First-principles data

compound & space group & system & theory & remark & result \\
\hline
BaCaSn2Te4 & P2/m & - & HSE & - & electron effective mass 0.22 m_e \\
orthorhombic As₃Ga₃NSb & Pmm2, #25 & - & r2SCAN+SOC & - & volume 21.4 Å³/atom \\
tetragonal Si₂TaZn & P4/mmm, #123 & - & PET-OMAD-S (machine-learned potential) & - & lowest optical phonon at the zone centre (negative if imaginary) 106.1 cm⁻¹ \\
orthorhombic CdCu₂S₂Se₂V & Fmm2, #42 & using the Cu₂CdSnS₂Se₂ cell parameters & MS-PBEl & - & density of states within about 0.2 eV of the Fermi level 0.446 states/eV per atom; spin polarisation near the Fermi level 90.16 %; largest spin moment on one atom 1.566 μB \\
orthorhombic CoMoRuW & Pmm2, #25 & - & MACE-MPA-0 (machine-learned potential) & - & formation energy 0.07 eV/atom \\
monoclinic Ga₃In₃PSb₅ & Cm, #8 & - & r2SCAN+SOC & doubtful: it includes the strain energy of another functional's geometry & formation energy -0.21 eV/atom \\
monoclinic As₂Bi₂HgIn & Pm, #6 & using the CdHgBi₂As₂ cell parameters & r²SCAN & doubtful: this method may have relaxed the cell to another structure than the given one & density of states within about 0.2 eV of the Fermi level 0.446 states/eV per atom \\
Ruddlesden-Popper Ba₂O₄Sn & - & +2% uniaxial deformation along [110], cell otherwise fixed & r2SCANh+SOC & - & computed band gap 4.12 eV \\
tetragonal AgAu₂Nb & P4/mmm, #123 & - & PET-OMAD-S (machine-learned potential) & - & lowest optical phonon at the zone centre (negative if imaginary) 74.89 cm⁻¹ \\
rhombohedral Al₅As₂InN₄ & R3, #146 & biaxial ε∥ = +0.8%, (0001) plane & GGA-PBEsol & - & lowest optical phonon at the zone centre (negative if imaginary) 94.82 cm⁻¹; mean electronic relative permittivity 7.227; long-wavelength refractive index (mean over directions) 2.688 \\
monoclinic GePb₂Se₈Si & C2/m, #12 & - & SCAN+rVV10 & - & density of states within about 0.4 eV of the Fermi level 0.293 states/eV per atom \\
monoclinic AgCdCuS₂SiTe₂ & C2, #5 & - & HISS+SOC & - & electron effective mass 0.21 m_e \\
tetragonal FH₂RbSr & P4/mmm, #123 & using the RbCaH₂F cell parameters & LDA & - & lowest optical phonon at the zone centre (negative if imaginary) -362.8 cm⁻¹ \\
tetragonal IrRhSnTi & I-4m2, #119 & - & GGA-PBEsol & - & volume 15.4 Å³/atom \\
rhombohedral O₃SbSc & R3m, #160 & - & HISS & - & computed band gap 5.30 eV \\
CdHgC4N4Se3S & P1 & - & r²SCAN & - & mean electronic relative permittivity 3.520; long-wavelength refractive index (mean over directions) 1.876 \\
tetragonal La₂Mg₂Pd & I4/mmm, #139 & - & HSE & without LO-TO splitting & highest zone-center phonon 211 cm-1 \\
LaZrNi4Ga2 & P-6m2 & - & HSE & - & formation energy -0.54 eV/atom \\
orthorhombic CoLaY & Immm, #71 & under uniaxial strain of -0.8% in the [100] direction & r²SCAN & - & lattice constant a 3.590 Å; lattice constant b 7.238 Å; lattice constant c 11.99 Å; density 6.116 g/cm³; mean distance to the nearest neighbour 2.674 Å; shortest distance from La to its first shell of neighbours 2.600 Å \\
cubic Rh₂TiZn & Fm-3m, #225 & - & M11-L & - & density of states within about 0.2 eV of the Fermi level 0.121 states/eV per atom \\
W3MoCo2 & Fmm2 & - & rSCAN & - & density of states within about 0.2 eV of the Fermi level 0.844 states/eV per atom \\
Na3HgF6 & R3 & at 12 GPa & GGA-PBEsol & without LO-TO splitting & highest zone-center phonon 468 cm-1 \\
monoclinic C₃Si₄Sn₃ & Cm, #8 & - & LDA & - & volume 15.8 Å³/atom \\
monoclinic B₂BaCaO₆Sr & Cm, #8 & - & r²SCAN & - & lattice constant a 9.510 Å; lattice constant b 5.364 Å; lattice constant c 6.561 Å; density 4.365 g/cm³; mean distance to the nearest neighbour 1.704 Å; β of the conventional cell 119.6 ° \\